DFT results

According to DFT-r2SCAN, MnSb4 in Fmmm has a formation energy from the elements of 0.1 eV/atom.

At the DFT-PBEsol level, LaBi2O4I in P4/mmm shows a formation energy from the elements of -2.0 eV/atom.

At the DFT-PBEsol level, Ba2LaAu in Pmmn shows a formation energy from the elements of -0.2 eV/atom.

At the PET-OMat-S (machine-learned potential) level, Co7Pt in Fmm2 shows a formation energy from the elements of 0.0 eV/atom.